First-principles data

| crystal | space group | functional | remark | enthalpy of formation [eV atom⁻¹] |
|---|---|---|---|---|
| CaZn2SeO6 | #146 | GAM | doubtful: it includes the strain energy of another functional's geometry | -1.2 |
| CaCuAl6 | #123 | r2SCAN meta-GGA | - | -0.2 |
| ZrPt2S5Se | #156 | DFT-LDA | - | -0.9 |
| Sn6Se2TeS3 | C2 | DFT-LDA | doubtful: it includes the strain energy of another functional's geometry | -0.4 |